- Mg2Cd5ZnO8 in P4mm: HSE calculated bandgap energy 0.00 eV
- TiN in P-6m2: r²SCAN unit cell dimension a 2.892 Å, unit-cell parameter c 2.714 Å, crystallographic density Dx 5.228 g cm⁻³, avg. NN distance rNN 2.151 Å, shortest Ti–X distance (X any atom) 2.151 Å; vs lab value: TiN (face-centred cubic, Fm-3m): density 5.43 g/cm³
- Mn2Fe3Ge in P63/mmc: LDA density of states within about 0.4 eV of the Fermi energy 1.189 states/eV per atom, spin polarisation in the vicinity of the Fermi level 20.03 %, maximum atom-resolved spin moment 3.068 μB
- Au2CdSiSe4 in Pmn21: LDA calculated direct gap Eg,dir 1.033 eV